{"formula": "Pt1 Rb2 Te2", "sg": "Immm", "case": "bands: hse06, direction: fastest, kelvin: 300, field: 100, length: 50", "xc": "ensemble Monte Carlo (on r²SCAN's valleys corrected by HSE06)", "remark": "still rising where the simulation ends", "maximum drift velocity of electrons [10⁷ cm/s]": 0.45}
{"formula": "3R-CuInO₂", "case": "bands: hse06, direction: fastest, kelvin: 300, field: 100, length: 50", "xc": "ensemble Monte Carlo (on r²SCAN's valleys corrected by HSE06)", "remark": "still rising where the simulation ends", "maximum drift velocity of electrons [10⁷ cm/s]": 1.72}
{"formula": "AgHg2GaS4", "sg": "I-42m", "case": "bands: hse06, direction: fastest, kelvin: 300, field: 100, length: 50", "xc": "ensemble Monte Carlo (on r²SCAN's valleys corrected by HSE06)", "maximum drift velocity of electrons [10⁷ cm/s]": 1.92, "field at which electrons reach 90% of their maximum velocity [kV/cm]": 28, "field at the electrons' peak velocity [kV/cm]": 37, "fall of the electrons' velocity between the field of its maximum and twice that field [%]": 29, "drift velocity of electrons at 100 kV/cm [10⁷ cm/s]": 1.14, "mean energy of electrons at 100 kV/cm [eV]": 1.142}
{"formula": "SrBi2O6", "sg": "P-31m", "case": "bands: hse06, direction: fastest, kelvin: 300, field: 100, length: 50", "xc": "ensemble Monte Carlo (on r²SCAN's valleys corrected by HSE06)", "maximum drift velocity of electrons [10⁷ cm/s]": 1.65, "field at which electrons reach 90% of their maximum velocity [kV/cm]": 320, "drift velocity of electrons at 100 kV/cm [10⁷ cm/s]": 0.79, "mean energy of electrons at 100 kV/cm [eV]": 0.053, "mean velocity of electrons over their first 50 nm at 100 kV/cm [10⁷ cm/s]": 0.76, "electron mobility along the field by Monte Carlo [cm²/(V s)]": 110}